With DFT-r2SCAN, we obtain for the 13 O atoms (those within 4 Å of the defect) at interstitial H (charge -1; as H on metal; nearest metals Zn at 1.6 Å, In at 2.0 Å, Zn at 2.4 Å, Zn at 2.6 Å and Zn at 3.2 Å) in a-InGaZnO (In:Ga:Zn = 5:1:6) (remark: not checked against measurements; a learned potential made the glass; usually not the lowest form at this charge; includes a lasting rearrangement of the glass; without the cell's charged background, about 0.2 eV higher per unit of positive charge) an average defect-induced change in the initial-state O 1s binding energy of the same atoms of -0.07 eV.